r2SCAN+rVV10 run on clean (110) facet of W, reaction Hf(NEtMe)4 → C12H31HfN4* + H* (by C-H scission; Hf(NEtMe)4 = tetrakis(ethylmethylamido)hafnium) at a full inhibitor layer of acetylacetone (enol) (bound by Hacac → C5H7O2* + ½ H2; 2.7 per nm²), slab cell with a surface area of 1.48 nm² finished: Bader charge of the reacting W atom at the transition state = 0.16 e, Bader charge of the reacting C atom at the transition state = 0.48 e, Bader charge of the reacting H atom at the transition state = -0.30 e